Computed values

- Zr6CuBi2 (P-62m), substitutional Pb impurity at the Bi site, 25% Pb: GGA-PBEsol mean density of states in a window of roughly ±0.4 eV centred on E_F 0.901 states/eV per atom
- Ni3In (P6_3/mmc): BLYP mean density of states in a window of roughly ±0.4 eV centred on E_F 1.110 states/eV per atom, maximum site-projected spin moment 0.174 μ_B
- ZrAuCu4 (F-43m), neutral Cu vacancy, 24-atom cell: r²SCAN mean density of states in a window of roughly ±0.4 eV centred on E_F 0.415 states/eV per atom
- TiMo2NbSe8 (Pmm2), substitutional Cl impurity at the Se site (next to 1 Mo and 2 Ti), 1 in 16: SOGGA11 mean density of states in a window of roughly ±0.4 eV centred on E_F 0.533 states/eV per atom